First-principles data

| compound | symmetry | method | Hill-averaged shear modulus GH [GPa] | E_VRH [GPa] | second-order elastic constant C11 [GPa] | second-order elastic constant C12 [GPa] | second-order elastic constant C13 [GPa] | second-order elastic constant C33 [GPa] |
|---|---|---|---|---|---|---|---|---|
| In2GaAs3 | P3m1 | PET-MAD-S 1.6 (machine-learned potential) | 28.85 | 74.14 | 99.41 | 38.22 | 31.73 | 114.7 |